Simulation summary

HSE06@PBE predicts that Al on the Pb site (site 2 of 2) in SnPb2I6 [P3m1] (1 in 8) has a calculated widest gap near the Fermi level of 1.252 eV and a calculated gap between filled and empty levels of 0.637 eV.

MS2 predicts that Nb3V2TaN6 [P-62m] has a density of states within about 0.4 eV of the Fermi level of 0.119 states/eV per atom.

PBE gives SrRuO3 [I4/mcm] a formation energy of -1.81 eV per atom.

PBE predicts that MoSnCdO6 [P312] has a hole mass (harmonic mean over directions) of 1.269 m_e, a shear modulus (Hill average) of 34.55 GPa, a Young's modulus (Hill average) of 93.23 GPa, an elastic constant C11 of 214.5 GPa and an elastic constant C12 of 123.5 GPa.